DFT results

formula	system	method	remark	result
Ge(100) (2×1) reconstructed surface with every dimer atom capped by one H	reaction Ge-H* + SiCl4 → Ge-SiCl3* + HCl, supercell area 1.28 nm², p_gas = 10 Pa	transition-state theory on HSE06-D3(BJ)//r2SCAN+rVV10	r2SCAN+rVV10 missed its lab check on sticking probabilities; with estimated vibrations	lg(r_net / s⁻¹) per site, competing pathways excluded, T = 150 °C -15.4; lg(r_net / s⁻¹) per site, competing pathways excluded, T = 250 °C -12.3; lg(r_net / s⁻¹) per site, competing pathways excluded, T = 350 °C -10.3; lg(r_net / s⁻¹) per site, competing pathways excluded, T = 450 °C -8.7
a-SiO2 with an OH site density of 4.1 sites/nm²	reaction O-H* + GaMe3 → O-GaMe2* + CH4 (GaMe3 = trimethylgallium) at a full inhibitor layer of (dimethylamino)trimethylsilane (bound by SiMe3(NMe2) + H* → SiC3H9* + C2H7N; 2.8 per nm²), less one molecule per cell,, supercell area 1.45 nm², p_gas = 10 Pa	transition-state theory on HSE06-D3(BJ)//r2SCAN+rVV10	not checked against measurements; one patch of a glass that a learned potential made; the slab has a lower form; with estimated vibrations	lg(r_net / s⁻¹) per site, competing pathways excluded, T = 150 °C -5.8; lg(r_net / s⁻¹) per site, competing pathways excluded, T = 250 °C -5.0; lg(r_net / s⁻¹) per site, competing pathways excluded, T = 350 °C -4.5
clean (110) facet of W	reaction [C4H11O3Si]H* + Hf(NMe2)4 → [C4H11O3Si]Hf(NMe2)3* + HNMe2 (Hf(NMe2)4 = tetrakis(dimethylamido)hafnium) at a full inhibitor layer of butyltrihydroxysilane (bound by Si(nBu)(OH)3 → SiC4H11O3* + ½ H2; 5.4 per nm²), supercell area 1.48 nm², p_gas = 10 Pa	transition-state theory on optB88-vdW//r2SCAN+rVV10	not checked against measurements; from a constrained structure, not a true saddle; the final products' energy is unknown; with estimated vibrations	lg(r_net / s⁻¹) per site, competing pathways excluded, T = 150 °C -42.3; lg(r_net / s⁻¹) per site, competing pathways excluded, T = 250 °C -35.5; lg(r_net / s⁻¹) per site, competing pathways excluded, T = 350 °C -30.9
amorphous HfO2 with 6.7 OH per nm²	reaction OctPO3H2 → C8H18O3P* + H* (by O-H scission; OctPO3H2 = octylphosphonic acid), 2.39 nm² cell, gas at 10 Pa	transition-state theory on ωB97M-V//r2SCAN+rVV10	r2SCAN+rVV10 missed its lab check on sticking probabilities; a lower path may exist; one patch of a glass that a learned potential made; the product can fall back, so it assumes a further step that takes 1 s; with estimated vibrations	lg(r_net / s⁻¹) per site, competing pathways excluded, T = 150 °C 4.2; lg(r_net / s⁻¹) per site, competing pathways excluded, T = 250 °C 3.9; lg(r_net / s⁻¹) per site, competing pathways excluded, T = 350 °C 3.3; lg(r_net / s⁻¹) per site, competing pathways excluded, T = 450 °C 0.8
clean (0001) facet of Ru	reaction [C4H9S]* + Ru(acac)2(CO)2 → [C4H9S]Ru(acac)2(CO)* + CO (Ru(acac)2(CO)2 = bis(acetylacetonato)dicarbonylruthenium) at a full inhibitor layer of butanethiol (bound by BuSH → C4H9S* + ½ H2; 5.7 per nm²), less one molecule per cell,, supercell area 1.57 nm², p_gas = 10 Pa	transition-state theory on r2SCAN+rVV10	not checked against measurements; from a constrained structure, not a true saddle; the final products' energy is unknown; with estimated vibrations	lg(r_net / s⁻¹) per site, competing pathways excluded, T = 150 °C -50.2; lg(r_net / s⁻¹) per site, competing pathways excluded, T = 250 °C -41.3; lg(r_net / s⁻¹) per site, competing pathways excluded, T = 350 °C -35.2
amorphous Si3N4, surface groups: 4.3 NH2/nm² + 4.3 NH/nm²	reaction Ir(MeCp)(chd) → Ir(MeCp)* + chd (Ir(MeCp)(chd) = (1,3-cyclohexadiene)(methylcyclopentadienyl)iridium), supercell area 1.16 nm², p_gas = 10 Pa	transition-state theory on HSE06-D3(BJ)//r2SCAN+rVV10	r2SCAN+rVV10 missed its lab check on sticking probabilities; a higher saddle may lie on the way; a lower path may exist; its edge-sharing tetrahedra may be unusually reactive; one patch of a glass that a learned potential made; the saddle covers only part of the step; the slab has a lower form; with estimated vibrations	lg(r_net / s⁻¹) per site, competing pathways excluded, T = 150 °C -29.3; lg(r_net / s⁻¹) per site, competing pathways excluded, T = 250 °C -24.2; lg(r_net / s⁻¹) per site, competing pathways excluded, T = 350 °C -20.6; lg(r_net / s⁻¹) per site, competing pathways excluded, T = 450 °C -18.1
a-Al2O3 with an OH site density of 7.2 sites/nm²	reaction [C8H18O3P]* + Mo(CO)6 → [C8H18O3P]Mo(CO)5* + CO at a full inhibitor layer of octylphosphonic acid (bound by OctPO3H2 → OctPO3H2*; 4.5 per nm²), less one molecule per cell,, supercell area 1.11 nm², p_gas = 10 Pa	transition-state theory on ωB97M-V//r2SCAN+rVV10	not checked against measurements; one patch of a glass that a learned potential made; the reference layer relaxed to a lower form; the slab has a lower form; with estimated vibrations	lg(r_net / s⁻¹) per site, competing pathways excluded, T = 150 °C -12.5; lg(r_net / s⁻¹) per site, competing pathways excluded, T = 250 °C -10.2; lg(r_net / s⁻¹) per site, competing pathways excluded, T = 350 °C -8.5
bare TiN(100) slab	reaction Mo(cht)(CO)3 → Mo(cht)(CO)2* + CO* (and then CO leaves to the gas; Mo(cht)(CO)3 = tricarbonyl(cycloheptatriene)molybdenum) at a full inhibitor layer of acetylacetone (enol) (bound by Hacac → C5H7O2* + ½ H2; 3.4 per nm²), less one molecule per cell,, supercell area 1.78 nm², p_gas = 10 Pa	transition-state theory on optB88-vdW//r2SCAN+rVV10	not checked against measurements; a spectator ligand has slipped on or left its metal; with estimated vibrations	lg(r_net / s⁻¹) per site, competing pathways excluded, T = 150 °C -10.2; lg(r_net / s⁻¹) per site, competing pathways excluded, T = 250 °C -8.4; lg(r_net / s⁻¹) per site, competing pathways excluded, T = 350 °C -7.4
hydroxylated rutile SnO2(110), with 4.7 terminal OH and 4.7 bridging OH per nm²	reaction O-H* + RuCp2 → O-Ru(C5H5)* + CpH (RuCp2 = bis(cyclopentadienyl)ruthenium), supercell area 1.29 nm², p_gas = 10 Pa	transition-state theory on optB88-vdW//r2SCAN+rVV10	r2SCAN+rVV10 missed its lab check on sticking probabilities; an electron probably moves on adsorption; other bonds change too; sensitive to the slab's thickness	lg(r_net / s⁻¹) per site, competing pathways excluded, T = 150 °C -13.8; lg(r_net / s⁻¹) per site, competing pathways excluded, T = 250 °C -10.3; lg(r_net / s⁻¹) per site, competing pathways excluded, T = 350 °C -7.9; lg(r_net / s⁻¹) per site, competing pathways excluded, T = 450 °C -6.3
clean (111) facet of Cu	reaction Mo(PhEt)2 → MoC8H10* + C8H10* (Mo(PhEt)2 = bis(ethylbenzene)molybdenum), supercell area 1.48 nm², p_gas = 10 Pa	transition-state theory on rev-vdW-DF2//r2SCAN+rVV10	this method missed its lab check on sticking probabilities; a by-product's leaving isn't counted; a structure isn't fully relaxed; crowded by its periodic images; the adsorbed molecule is an ion; the path was followed in a higher electronic state; the product can fall back, so it assumes a further step that takes 1 s; the saddle may be that of another motion; with estimated vibrations	lg(r_net / s⁻¹) per site, competing pathways excluded, T = 150 °C -5.2; lg(r_net / s⁻¹) per site, competing pathways excluded, T = 250 °C -3.3; lg(r_net / s⁻¹) per site, competing pathways excluded, T = 350 °C -4.1; lg(r_net / s⁻¹) per site, competing pathways excluded, T = 450 °C -5.2
0.50 ML O/Mo(110) in the (2×1) phase (3-fold hollow sites)	reaction Ru(EtCp)2 → C14H17Ru* + H* (by C-H scission, on the surface's metal atoms; Ru(EtCp)2 = bis(ethylcyclopentadienyl)ruthenium) at a full inhibitor layer of (dimethylamino)trimethylsilane (bound by SiMe3(NMe2) → SiC3H9* + C2H6N*; 1.1 per nm²), less one molecule per cell,, supercell area 1.82 nm², p_gas = 10 Pa	transition-state theory on optB88-vdW//r2SCAN+rVV10	not checked against measurements; assumes that the H is carried off; with estimated vibrations	lg(r_net / s⁻¹) per site, competing pathways excluded, T = 150 °C 3.3; lg(r_net / s⁻¹) per site, competing pathways excluded, T = 250 °C 2.8; lg(r_net / s⁻¹) per site, competing pathways excluded, T = 350 °C 2.2
uncovered cubic TaN(100) in a distorted form	reaction HfCp(NMe2)3 → C11H22HfN3* + H* (by C-H scission, on the surface's metal atoms; HfCp(NMe2)3 = (cyclopentadienyl)tris(dimethylamido)hafnium), supercell area 1.54 nm², p_gas = 10 Pa	transition-state theory on optB88-vdW//r2SCAN+rVV10	r2SCAN+rVV10 missed its lab check on sticking probabilities; a structure isn't fully relaxed; includes a rearrangement of the surface; its electronic state is in doubt; the ideal slab's distortion is peculiar to this cell; with estimated vibrations	lg(r_net / s⁻¹) per site, competing pathways excluded, T = 150 °C 1.1; lg(r_net / s⁻¹) per site, competing pathways excluded, T = 250 °C 3.4; lg(r_net / s⁻¹) per site, competing pathways excluded, T = 350 °C 4.0; lg(r_net / s⁻¹) per site, competing pathways excluded, T = 450 °C 4.0